DFT results

| Compound | Space group | Case | Theory | Remark | Result |
|---|---|---|---|---|---|
| GaInZnO4 | R3m | oxygen monovacancy (V_O), ordered model, (3 Ga + 1 Zn)-coordinated O site, neutral | r2SCAN meta-GGA | a lower structure may have been missed; this charge state may not be the stable one | distance of the 3 nearest-neighbour Ga atoms from the vacant lattice site 1.79 Å; minimum vacancy-to-zinc distance d_min 2.62 Å |
| amorphous SiO2 surface with a free OH density of 1.4 nm⁻² | - | one impact of a neutral 25 eV H atom, incident along the normal, aimed at a point 0.1 Å from the highest Si atom, on a line that passes 1.28 Å from O at the top and 1.96 Å from H 0.1 Å above the top, slab at 0 K, at the moment of the greatest force on the projectile | RPBE on r²SCAN geometries | not checked against measurements; the pseudopotentials make the closest collision's repulsion too low; one trajectory, not a mean; a learned potential made the glass | potential energy change ΔE_pot from the resting slab and far-off projectile 23.86 eV |
| hexagonal GaN | - | F–vacancy defect pair (F_{i}–v_{Ga}), charge -2, Cs symmetry | PBEsol at r²SCAN's lattice | - | bond length r(F–N) in the defect centre 1.455 Å |
| Ti substituting for Al at the 180° domain wall on (21-30) in wurtzite AlN | - | an IDB* with a kink every 2½ cells, whose step moves those kinks, charge +1, one defect per 82 Å² of wall | LDA on r²SCAN+rVV10 geometries | not checked against measurements; uncorrected for its images' field, which can attract the wall | easier-direction activation barrier for a domain-wall step across the defect 0.754 eV; domain-wall step barrier through the defect, harder direction 0.755 eV; overall barrier to wall passage through the defect, lower-barrier direction 1.074 eV; overall energy barrier for the domain wall to pass the defect, harder direction 1.109 eV |
| the reaction CH3CHO* + O* → CH2CHO* + OH* on Ru(0001) | - | - | rev-vdW-DF2 | not checked against measurements | ΔE_rxn (species adsorbed separately) 0.23 eV |
| pair of neutral Ge and Pb atoms in vacuum | - | lowest electronic state found | scalar-relativistic r²SCAN | - | highest occupied molecular orbital energy at a separation of 0.35 Å -3.66 eV; highest occupied molecular orbital energy at a separation of 0.4 Å -5.24 eV; highest occupied molecular orbital energy at a separation of 0.45 Å -2.35 eV; highest occupied molecular orbital energy at a separation of 0.5 Å -2.86 eV; highest occupied molecular orbital energy at a separation of 0.6 Å -2.68 eV; highest occupied molecular orbital energy at a separation of 0.7 Å -2.72 eV |
| hydroxylated α-Al2O3(0001), with 15.3 bridging OH per nm² | - | reaction O-H* + O-ZrCl3* → (O)2ZrCl2* + HCl (later ligand exchange; following O-H* + ZrCl4 → O-ZrCl3* + HCl; the grafted Zr is bonded to one O and two OH of the surface), 1.37 nm² cell | r²SCAN+rVV10 | other bonds change too | zero-point correction to the activation barrier -0.13 eV; ZPE correction to the reaction energy, with separated products as the final state -0.16 eV |
| Cu (111), bare | - | butanethiol adsorbed, 0.88 nm² cell, gas at 10 Pa | transition-state theory on rev-vdW-DF2//r²SCAN+rVV10 | this method missed its lab check on desorption | log10(θ) at adsorption-desorption equilibrium for the intact molecule, 250 °C, reactions ignored -5.0 |
| bare Co(0001) | - | tricarbonyl(2,3-dimethylbutadiene)ruthenium adsorbed, 0.84 nm² cell | r²SCAN+rVV10 | - | energy of molecular adsorption, with negative values meaning bound -2.81 eV |
| gas-phase ion-pair formation e⁻ + Te(NH2)(NEtMe) → Te(NEtMe)⁺ + NH2⁻ + e⁻ | - | - | B2GP-PLYP-D3(BJ)//ωB97X-D3(BJ) | not checked against measurements; a ground state's spin is unsure | minimum energy thermochemically required for the reaction at 0 K 8.80 eV |
| V2N | P-31m | vacancy-mediated migration of Co, on V's site, paired with a vacancy of V | r2SCAN meta-GGA | - | net Bader charge of the Co atom in the transition state 0.06 e; Co magnetic moment at the saddle point 1.15 μB; defect relaxation volume in the saddle-point configuration -1.9 Å³; minimum Co-N distance at the transition state 1.93 Å; minimum Co-V distance at the transition state 2.34 Å |
| AlIr | Pm-3m | anti-phase boundary on the (110) plane, with a shift of 1/2[1-11], after sliding sideways from the ideal structure | r2SCAN meta-GGA | this method missed its lab check | planar fault energy 576 mJ/m² |
| W (110), bare | - | reaction HfI4 → HfI3* + I* at a full inhibitor layer of butanethiol (bound by BuSH → C4H9* + S* + ½ H2; 2.7 per nm²), 1.48 nm² cell, gas at 10 Pa | transition-state theory on r²SCAN+rVV10 | not checked against measurements; from a constrained structure, not a true saddle; the inhibitors move aside, over an unknown barrier; the product can fall back, so it assumes a further step that takes 1 s; the top may be a constrained point on the way into the layer; with estimated vibrations | log10 of the site-normalised net rate (s⁻¹) at 150 °C, parallel reactions not considered -0.8; log10 of the site-normalised net rate (s⁻¹) at 250 °C, parallel reactions not considered -1.3; log10 of the site-normalised net rate (s⁻¹) at 350 °C, parallel reactions not considered -3.1 |
| gas-phase dissociative ionization e⁻ + EtNH2 → C2H5⁺ + NH2 + 2 e⁻ | - | parent molecule: ethylamine | B2GP-PLYP-D3(BJ)//ωB97X-D3(BJ) | this method's mean absolute error is over its lab check's limit | minimum energy thermochemically required for the reaction at 0 K 11.57 eV |
| amorphous In2O3 (a-In2O3) | - | O atom (bonded to 3 In at 2.03 to 2.13 Å) (the highest in coupling of 3 such), defect-free, quenched sample 4 | r2SCAN meta-GGA | such values missed their lab check; a learned potential made the glass | nuclear quadrupole coupling constant C_Q of ¹⁷O 5.98 MHz; EFG asymmetry parameter η 0.34 |
| AlRu | Pm-3m | in shear on (110) along [1-11], other stresses relaxed | RPBE | - | shear stress (true) at 1.4% applied shear strain 1.24 GPa; shear stress (true) at 3.5% applied shear strain 3.11 GPa; shear stress (true) at 7% applied shear strain 6.18 GPa; shear stress (true) at 10.5% applied shear strain 9.13 GPa; shear stress (true) at 14% applied shear strain 11.8 GPa; shear stress (true) at 17.5% applied shear strain 13.9 GPa |
| dissociation of adsorbed TaI5 into TaI4* and I* on Si-terminated TaSi2(10-12) | - | - | harmonic transition-state theory on RPBE//rev-vdW-DF2 | the saddle has no imaginary mode on a rigid slab; the saddle is mainly another motion than the bond's breaking; further bonds break past the saddle | log10 k_fwd (s⁻¹) at 200 °C 11.3; log10 k_fwd (s⁻¹) at 300 °C 11.5; log10 k_fwd (s⁻¹) at 400 °C 11.7; log10 of the reactive sticking coefficient at 300 °C -0.4 |
| 2H-AlN | - | Er replacing Al, neutral | DFT (PBEsol) | - | on-site IFC of Er (softest axis) 20.5 eV/Å²; on-site force constant of Er along the intermediate principal axis 25.6 eV/Å²; largest eigenvalue of the on-site force-constant matrix of Er 25.6 eV/Å² |
| hydroxylated monoclinic ZrO2(-111), with 4.5 bridging OH per nm² | - | etch step *Zr + *OH + HCl(g) + H2O(g) → *Zr-Cl + H2O(g) + H2O(g) (HCl turning OH into H2O, with H2O as the proton's relay), 1.33 nm² cell | ωB97M-V//r²SCAN+rVV10 | not checked against measurements; a better way to the gas may need less; no saddle was found | overall activation energy with desorption included, taken as the largest climb from any state to a later one 2.38 eV |
| tetragonal rutile SnO2 | - | W replacing Sn | DD-RSH-CAM | - | no-phonon line energy for hole trapping by the defect in charge state +1 2.74 eV; E_rel (h⁺ capture at q = +1) 0.93 eV; mean phonon energy ħω for hole capture at q = +1 81 meV; Huang–Rhys factor S (lower bound, hole capture, q = +1) 11.4; classical nonradiative hole-trapping barrier (defect charge +1 before capture) 0.89 eV; emission maximum assuming radiative hole capture by a center of charge +1 1.81 eV |
| Y–O bond cleavage in the yttrium silicate cluster model Y(OH)2(H2O)–OSi(OH)3 by aqueous H2O2 with the reagent's O–O bond left intact | - | 3 further explicit waters, etchant at 1 mol/L, a path on which the metal first binds the new group | LC-ωPBE-D3(BJ)/SMD//B3LYP-D4 | this method missed its lab check; includes the metal's uptake of water; the metal may hold too few waters; forms with a further bridge, which can be much lower, were left out | free-energy change from the separated reactants to the third intermediate at 25 °C (scissile bond intact, incoming non-water group coordinated to the metal) -29.1 kJ mol⁻¹; relative Gibbs energy of TS4 (Y-O bond breaking, 25 °C, separated reactants set to zero) -5.8 kJ mol⁻¹; product-complex free energy at 25 °C, referenced to the free reactants -28.3 kJ mol⁻¹ |
| transformation of HF plus SiHF2(GeH3) into SiF3(GeH3) plus H2 under aqueous conditions | - | undissociated molecules at 1 mol/L in pure water, no explicit solvent | LC-ωPBE-D3(BJ)/SMD//B3LYP-D4 | checked against only a few measurements; the continuum hydrates HF too weakly | free-energy change ΔG from reactants to products at 25 °C -115.3 kJ mol⁻¹ |
| gaseous TiF2Cl | - | name: chlorodifluorotitanium | r²SCAN-D4//ωB97X-D3(BJ) | not checked against measurements; a ground state's spin is unsure | electron affinity E(optimized neutral) − E(optimized anion) 1.24 eV; anion vertical detachment energy 1.74 eV |
| one Cl adatom on unsupported pentagonal single-layer PdS2 | - | - | HSE06 hybrid DFT | - | stable charge state at midgap Fermi level 0.00 e; maximum stable defect charge q_max 1 e; most negative stable charge state -1 e |